Computed values

Co diffusion along the Σ7 (21-30)[0001] symmetric tilt grain boundary in hcp Ru | PBEsol (remark: the same calculation in r2SCAN missed its lab check) | segregation energy from its most stable site in bulk Ru (negative if bound) -0.46 eV